Computed values

Crystal & Method & Remark & Result \\
\hline
oxygen adlayer on a Pt(111) slab strained by -1.3% & the mean of r²SCAN and BEEF-vdW & the structure didn't stay intact & O adsorption energy at 1/4 ML coverage -0.925 eV; incremental adsorption energy of O from 1/4 to 1/2 ML coverage -0.361 eV; differential O chemisorption energy (1/2 → 1 ML) 0.874 eV; surface-normal vibrational wavenumber of O at 1/4 ML 474 cm⁻¹; surface–subsurface layer swap energy with adsorbed O 0.00 eV/atom \\
O/Ag(111) & HSE06 (VASP) & - & O adsorption energy at 1/4 ML coverage 0.20 eV; work function at 1/4 ML relative to the clean surface 1.4 eV \\
oxygen adsorbed on -2.2%-strained Pt(111) with a subsurface Ir layer & PET-MAD (a learned potential) & - & O adsorption energy at 1/4 ML coverage -2.02 eV; incremental adsorption energy of O from 1/4 to 1/2 ML coverage -1.28 eV; differential O chemisorption energy (1/2 → 1 ML) 0.015 eV; surface-normal vibrational wavenumber of O at 1/4 ML 480 cm⁻¹ \\
O* on Al_ML/Re/Al(111) & HSE06 (our DFT code, free layers: 2, k points: 12, layers: 4) & - & O adsorption energy at 1/4 ML coverage -4.24 eV; incremental adsorption energy of O from 1/4 to 1/2 ML coverage -4.19 eV; differential O chemisorption energy (1/2 → 1 ML) -5.27 eV \\
oxygen adlayer on a W(110) slab strained by +3% & the mean of r²SCAN and BEEF-vdW & - & O adsorption energy at 1/4 ML coverage -4.23 eV; incremental adsorption energy of O from 1/4 to 1/2 ML coverage -4.18 eV; differential O chemisorption energy (1/2 → 1 ML) -3.66 eV; surface-normal vibrational wavenumber of O at 1/4 ML 483 cm⁻¹; surface–subsurface layer swap energy with adsorbed O 0.00 eV/atom \\
oxygen on +5%-strained Pt_ML/Os(0001) & PET-MAD (a learned potential) & - & O adsorption energy at 1/4 ML coverage -1.95 eV; incremental adsorption energy of O from 1/4 to 1/2 ML coverage -1.46 eV; differential O chemisorption energy (1/2 → 1 ML) -0.531 eV; surface-normal vibrational wavenumber of O at 1/4 ML 363 cm⁻¹ \\
O/Tc(1 ML)/W/Mo(110) (ε = +6%) & PET-MAD (a learned potential) & - & O adsorption energy at 1/4 ML coverage -4.44 eV; incremental adsorption energy of O from 1/4 to 1/2 ML coverage -4.08 eV; differential O chemisorption energy (1/2 → 1 ML) -3.66 eV; surface-normal vibrational wavenumber of O at 1/4 ML 351 cm⁻¹ \\
oxygen on Be(0001) at +9% strain & PET-MAD (a learned potential) & - & O adsorption energy at 1/4 ML coverage -5.47 eV; incremental adsorption energy of O from 1/4 to 1/2 ML coverage -6.03 eV; differential O chemisorption energy (1/2 → 1 ML) -6.32 eV; surface-normal vibrational wavenumber of O at 1/4 ML 325 cm⁻¹ \\
O_ads on Pd(111) covered with one monolayer of Pt & r²SCAN (VASP, four layers) & - & O adsorption energy at 1/4 ML coverage -1.25 eV; incremental adsorption energy of O from 1/4 to 1/2 ML coverage -0.495 eV; differential O chemisorption energy (1/2 → 1 ML) 0.711 eV; work function at 1/4 ML relative to the clean surface 0.08 eV; surface-normal vibrational wavenumber of O at 1/4 ML 487 cm⁻¹ \\
oxygen adlayer on a Ru(0001) slab strained by +7% & r²SCAN (VASP, free layers: 2, layers: 4) & - & O adsorption energy at 1/4 ML coverage -3.42 eV; surface-normal vibrational wavenumber of O at 1/4 ML 408 cm⁻¹ \\
oxygen adlayer on a Sc(0001) slab strained by -4.8% & the mean of r²SCAN and BEEF-vdW & - & O adsorption energy at 1/4 ML coverage -6.20 eV; work function at 1/4 ML relative to the clean surface 0.02 eV; surface-normal vibrational wavenumber of O at 1/4 ML 357 cm⁻¹; surface–subsurface layer swap energy with adsorbed O 0.00 eV/atom \\
oxygen adlayer on a Re(0001) slab strained by +3% & PET-MAD (a learned potential) & - & O adsorption energy at 1/4 ML coverage -5.16 eV; incremental adsorption energy of O from 1/4 to 1/2 ML coverage -4.92 eV; differential O chemisorption energy (1/2 → 1 ML) -3.98 eV; surface-normal vibrational wavenumber of O at 1/4 ML 526 cm⁻¹ \\